First-principles data

Calculations on AuAg (space group Pm-3m) with GGA-PBEsol yield a density of 14.98 g/cm3, a mean nearest-neighbour distance of 2.800 Å, a unit-cell parameter a of 3.233 Å and a shortest Au nearest-neighbor distance of 2.800 Å.
With GGA-PBEsol, we obtain for Ag2Cu4Al (space group R3m) a density of 8.687 g/cm3, a mean nearest-neighbour distance of 2.562 Å, a unit-cell parameter a of 2.726 Å, a unit cell dimension c of 44.29 Å and an Ag-site bond length averaged over the 12 nearest neighbours of 2.779 Å.
Calculations on monoclinic HfNb<sub>2</sub>NiSi<sub>4</sub> (space group Pm) with r²SCAN yield a density of 7.379 g/cm3, a mean nearest-neighbour distance of 2.423 Å, a unit-cell parameter a of 5.006 Å, a lattice constant b of 3.706 Å, a unit cell dimension c of 6.594 Å and a β (conventional cell) of 100.0 degrees.
Calculations on La2AgN2O (space group C2/m) with GGA-PBEsol yield a density of 7.294 g/cm3, a mean nearest-neighbour distance of 2.083 Å, a unit-cell parameter a of 14.24 Å, a lattice constant b of 3.916 Å, a unit cell dimension c of 8.888 Å and a β (conventional cell) of 127.9 degrees.
With HSE, we obtain for triclinic Li<sub>2</sub>HSbS<sub>4</sub> (space group P1) a density of 2.535 g/cm3, a mean nearest-neighbour distance of 2.095 Å, a unit-cell parameter a of 5.542 Å, a lattice constant b of 5.588 Å, a unit cell dimension c of 6.749 Å and a Sb-site bond length averaged over the 4 nearest neighbours of 2.348 Å.
Calculations on tetragonal HfMgTi<sub>2</sub>P<sub>2</sub> (space group I4mm) with r²SCAN yield a density of 6.130 g/cm3, a mean nearest-neighbour distance of 2.620 Å, a unit-cell parameter a of 3.765 Å, a unit cell dimension c of 13.78 Å and a P-site bond length averaged over the 9 nearest neighbours of 2.669 Å.
Calculations on monoclinic Mg<sub>2</sub>Hg<sub>2</sub>Zn<sub>3</sub>CuS<sub>8</sub> (space group Pm) with r²SCAN yield a density of 4.663 g/cm3, a mean nearest-neighbour distance of 2.378 Å, a unit-cell parameter a of 6.794 Å, a lattice constant b of 3.907 Å, a unit cell dimension c of 13.14 Å and a β (conventional cell) of 99.64 degrees.
With r²SCAN, we obtain for rhombohedral ordered Cd<sub>0.5</sub>Hg<sub>0.5</sub>Se (space group R-3m) a density of 8.361 g/cm3 and a mean nearest-neighbour distance of 2.849 Å.
With r²SCAN, we obtain for tetragonal CuScOTe (space group P4/nmm) a density of 6.201 g/cm3, a mean nearest-neighbour distance of 2.389 Å, a unit-cell parameter a of 3.801 Å, a unit cell dimension c of 9.346 Å and a Sc-site bond length averaged over the 4 nearest neighbours of 2.128 Å.
Calculations on tetragonal HfNI (space group P4/nmm) with rev-vdW-DF2 yield a density of 8.178 g/cm3, a mean nearest-neighbour distance of 2.515 Å, a unit-cell parameter a of 3.762 Å, a unit cell dimension c of 9.166 Å and a Hf-site bond length averaged over the 4 nearest neighbours of 2.112 Å.
With r²SCAN, we obtain for trigonal SrTiV<sub>2</sub>O<sub>8</sub> (space group P-3m1) a density of 3.452 g/cm3, a mean nearest-neighbour distance of 1.797 Å, a unit-cell parameter a of 5.499 Å, a unit cell dimension c of 6.712 Å and a Ti-site bond length averaged over the 6 nearest neighbours of 1.940 Å.
Calculations on tetragonal V<sub>2</sub>FePd<sub>5</sub> (space group P-4m2) with GGA-PBEsol (remark: doubtful) yield a density of 10.45 g/cm3, a mean nearest-neighbour distance of 2.658 Å, a unit-cell parameter a of 3.796 Å, a unit cell dimension c of 7.606 Å and a mean radius of the first coordination shell around the palladium site of 2.770 Å.